According to OFR2, CuHf2Sb3 (P-4m2) has an energy of formation of -0.4 eV/atom. According to r2SCAN-L, scandium(III) sulfide (C2/m) has a calculated smallest direct gap of 1.751 eV. When Sc2S3 (Fddd) is measured, the band gap is 2.8 eV. At the DFT (PBEsol) level, Hg6S5Se (R3m) shows a bulk modulus of 58 GPa. At the DFT (PBEsol) level, GaLaOS2 (Pca21) shows a volume of 19 Å³/atom. At the BEEF-vdW level, NiPd5 (P4/mmm) shows a net moment of 0.4 μB/atom. At the DFT-LDA level, lithium indium telluride (P-3m1) (-1.5% [11-20] uniaxial strain) (remark: without LO-TO splitting) shows a top optical phonon of 259 cm-1. According to r2SCAN meta-GGA, thorium nitride bromide (P4/nmm) has a calculated band gap of 3.0 eV. According to DFT (PBEsol), Cu2MgSc (P63/mmc) has an energy of formation of -0.2 eV/atom. According to SevenNet-0 (machine-learned potential), Sr2AuGa3 (P-6m2) has a bulk modulus of 31 GPa. At the PBEsol+DMFT level, AlGa2Mn6V3 (Immm) shows a largest lasting moment of a d shell in the paramagnet of 1.655 μB, a largest instantaneous moment of a d shell of 2.590 μB and a mass enhancement of the quasiparticles of 3.128. According to r2SCAN meta-GGA, TiZr4 (R-3m) (remark: without LO-TO splitting) has a top optical phonon of 150 cm-1. According to DFT (PBEsol), FeRuY2Zn (Imm2) has a density of states within about 0.2 eV of the Fermi level of 0.783 states/eV per atom, a spin polarisation near the Fermi level of -19.36 %, a shear modulus (Hill average) of 38.91 GPa, a Young's modulus (Hill average) of 103.2 GPa, a largest spin moment on one atom of 1.653 μB and a Poisson's ratio (Hill average) of 0.326.